formula  symmetry  method  calculated band gap Eg [eV]
hexagonal TiWN2  P-6m2  r2SCAN meta-GGA  0.00
orthorhombic Zn2In3VO9  Cmcm  HSE06 hybrid DFT  3.60